DFT results

tetragonal La3CaMg2 (P4/mmm, No. 123) was studied in HSE06 (remark: doubtful: it includes the strain energy of another functional's geometry), where its ΔHf equals -0.10 eV/atom.
Within MACE-MPA-0 (machine-learned potential), L12 Au3Ni (Pm-3m) is found to have a ΔHf of 0.10 eV/atom.
YPdAl2 (Cmcm) was studied in PBEsol, where its ΔHf equals -0.82 eV/atom.
Within SevenNet-l3i5 (machine-learned potential), tetragonal YSc2GaC (P4/mmm, No. 123) is found to have a ΔHf of -0.63 eV/atom.
Within MS1, rhombohedral CrNiO3 (R-3, No. 148) is found to have a ΔHf of -1.69 eV/atom.
Within PBEsol+D3(BJ), tetragonal MgSn8 (I4/mmm, No. 139) is found to have a ΔHf of -0.13 eV/atom.
Within HSE06, tetragonal HfNb2O4 (I41/amd, No. 141) (remark: doubtful: this method may have relaxed the cell to another structure than the given one) is found to have a ΔHf of -2.26 eV/atom.
AuZn2Al (I-4m2) was studied in r2SCAN, where its ΔHf equals -0.11 eV/atom.
Within AM05, orthorhombic TaRu2 (Cmmm, No. 65) (remark: doubtful: it includes the strain energy of another functional's geometry) is found to have a ΔHf of -0.21 eV/atom.
Within optB86b-vdW, hexagonal WVC2 (P-6, No. 174) is found to have a ΔHf of 0.02 eV/atom.
Within LDA, Heusler YAu2In is found to have a ΔHf of -0.80 eV/atom.
monoclinic MgAuGaSe3 (Cm, No. 8) was studied in r2SCAN+D3(BJ) (remark: doubtful: it includes the strain energy of another functional's geometry), where its ΔHf equals -0.70 eV/atom.